First-principles data

| crystal | space group | method | shear modulus [GPa] | Young's modulus E [GPa] | ν | mass density [g/cm3] | hydrostatic bulk modulus [GPa] | universal anisotropy |
|---|---|---|---|---|---|---|---|---|
| hexagonal Ti4GeAsN2 | P-6m2, no. 187 | r2SCAN | 104 | 262 | 0.26 | 5.94 | 181 | 0.36 |